DFT results

α-cristobalite SiO₂(101) slab bearing 4.9 single silanols (≡Si-OH) per square nanometer of surface, band of the bend of OH bonded to Hf and Si (mixed with the Si-O stretch of O bonded to Hf and Si; 2 modes per cell) at the reacting site after the step O-HfBr3* + NH3 → O-HfBr2(NH2)* + HBr (earlier: HfBr4 binds at O-H and loses Br as HBr), 1.6 nm² cell
functional: rev-vdW-DF2
remark: such values missed their lab check in r2SCAN+rVV10; the product may have lower forms
ω_harm (intensity-weighted mean): 1007 cm⁻¹